DFT results

According to DFT-HSE06, O_i near the a-HfO2/a-InGaZn4O7 interface (2.4 Å into the amorphous HfO2 from interface 1, bonded to 3 Hf + 1 O at charge +2, bonded to 4 Hf at charge -2) (remark: one site in one model; shallow levels aren't counted; includes a wider rearrangement of the stack; the defect moves or rebonds away from this site) has a stable charge state at the VBM of amorphous InGaZn4O7 of 2 e and a most stable charge state when E_F lies at the CBM of a-InGaZn4O7 of -2 e. According to TASK, C_O with added H near the a-Al2O3/a-InGaZn4O7 interface (6.6 Å into the amorphous InGaZn4O7 from interface 1) (remark: one site in one model; shallow levels aren't counted; the passivant doesn't stay bonded at the defect; includes a wider rearrangement of the stack; its depth differs with its charge) has a stable charge state at the VBM of amorphous InGaZn4O7 of 7 e and a most stable charge state when E_F lies at the CBM of a-InGaZn4O7 of -1 e.